Computed values

We ran RPBE on a (131)-oriented PrCuGe2 surface (Cmcm, no. 63) and found that its adsorption energy of N by RPBE is 0.39 eV.
When a (311)-oriented C15 HfFe2 surface (Fd-3m, no. 227) is calculated with RPBE, the adsorption energy of N by RPBE is -2.14 eV.
When a (105)-oriented α-ThSi2-type lanthanum digermanide surface (I4_1/amd, no. 141) is calculated with RPBE, the adsorption energy of N by RPBE is -0.23 eV.
When a (001)-oriented ordered FeGa0.2Al0.8 surface (P4/mmm, no. 123) is calculated with RPBE, the adsorption energy of N by RPBE is -0.31 eV.
We ran RPBE on a (10-14)-oriented Ba6In5N surface (R-3c, no. 167) (remark: relaxed again to a volume 8% larger than its try's) and found that its adsorption energy of N by RPBE is -0.55 eV.
When a (311)-oriented spinel MnV2O4 surface (slab: large) is calculated with RPBE, the adsorption energy of N by RPBE is -1.29 eV.
When the (001) surface of CaLaGe2 (Amm2) is calculated with RPBE, the adsorption energy of N by RPBE is -0.59 eV.
We ran RPBE on a (114)-oriented ZrIn3 surface (I4/mmm, no. 139) and found that its adsorption energy of N by RPBE is -0.17 eV.
When a (101)-oriented La3Pt2Cu surface (Pnma, no. 62) is calculated with RPBE, the adsorption energy of N by RPBE is -1.87 eV.
When Y3SnSe2 (C2/c, no. 15) is calculated with RPBE, the adsorption energy of N by RPBE is 0.14 eV.
We ran RPBE on a (0001)-oriented Ba2RhZn surface (P6_3/mmc, no. 194) and found that its adsorption energy of N by RPBE is 0.10 eV.
When a (010)-oriented Y5SnSe5 surface (C2/m, no. 12) is calculated with RPBE, the adsorption energy of N by RPBE is 0.37 eV.
When a (10-14)-oriented AgZn2Al surface (R-3m, no. 166) is calculated with RPBE (remark: relaxed again to a volume 8% larger than its try's), the adsorption energy of N by RPBE is -0.39 eV.
When the (110) surface of TiNbRe2 (Fm-3m) is calculated with RPBE, the adsorption energy of N by RPBE is -1.91 eV.
We ran RPBE on Ti2Ge (I4/mcm, no. 140) (slab: large) (remark: −2.49 eV on another face) and found that its adsorption energy of N by RPBE is -2.97 eV.
We ran RPBE on a (0001)-oriented Ba2RhCu surface (P6_3/mmc, no. 194) and found that its adsorption energy of N by RPBE is 0.64 eV.
We ran RPBE on a (001)-oriented CaZn2Ga surface (Amm2, no. 38) (remark: relaxed again to a volume 9% larger than its try's) and found that its adsorption energy of N by RPBE is -0.51 eV.
We ran RPBE on the (10-10) surface of DyFe2Al (P-3m1) and found that its adsorption energy of N by RPBE is -1.67 eV.
When a (010)-oriented CrB-type YbSi surface is calculated with RPBE, the adsorption energy of N by RPBE is -0.62 eV.
We ran RPBE on a (0001)-oriented Ti4VGe3 surface (P-31m, no. 162) and found that its adsorption energy of N by RPBE is -2.41 eV.
We ran RPBE on a (0001)-oriented ZrNbRh6 surface (P6_3/mmc, no. 194) and found that its adsorption energy of N by RPBE is -0.44 eV.
When a (0001)-oriented La4Ir2Cl surface (R-3m, no. 166) is calculated with RPBE, the adsorption energy of N by RPBE is -0.63 eV.
When a (10-12)-oriented LaAuGe surface (P6_3mc, no. 186) is calculated with RPBE, the adsorption energy of N by RPBE is -0.41 eV.
We ran RPBE on a (100)-oriented antiperovskite Gd3AlC surface and found that its adsorption energy of N by RPBE is -1.83 eV.
We ran RPBE on a (112)-oriented MnCo3Ga4 surface (P4/mmm, no. 123) and found that its adsorption energy of N by RPBE is 0.28 eV.
We ran RPBE on the (010) surface of Lu2Cu2Ga3 (Cmmm) and found that its adsorption energy of N by RPBE is -0.55 eV.
When the (121) surface of Er3Ag4Sn4 (Immm) is calculated with RPBE, the adsorption energy of N by RPBE is -0.98 eV.
When a (103)-oriented CeCu2Ge2 surface (I4/mmm, no. 139) is calculated with RPBE, the adsorption energy of N by RPBE is -0.10 eV.
We ran RPBE on B19 WIr (remark: −0.96 eV on another face) and found that its adsorption energy of N by RPBE is -0.40 eV.
We ran RPBE on a (010)-oriented CrB-type yttrium monosilicide surface (Cmcm, no. 63) and found that its adsorption energy of N by RPBE is -0.62 eV.
We ran RPBE on a (100)-oriented SrIrIn2 surface (Cmcm, no. 63) (slab: large) and found that its adsorption energy of N by RPBE is 0.31 eV, its adsorption energy of O by RPBE is -0.71 eV and its adsorption energy of N less that of O by RPBE is 1.03 eV.
When a (210)-oriented TaNiSi surface (Pnma, no. 62) is calculated with RPBE, the adsorption energy of N by RPBE is -1.18 eV.